Computed values

We ran r²SCAN+rVV10 on the reaction PHC(CH3)3* → PC(CH3)3* + H* (decomposition of an adsorbed fragment; the group's H moves to a surface Ge atom that is bonded to its site, and its P atom bonds to a surface Ge atom that is bonded to its site) at neighbouring atoms of two dimers in one row (Ge-PHC(CH3)3 and Ge-H) on Ge(001)-(2×1) with no spectator adsorbates around the reaction site (2.56 nm² surface cell) and found that its length of the newly formed H-Ge bond in the product is 1.55 Å and its length of the newly formed P-Ge bond in the product is 2.35 Å.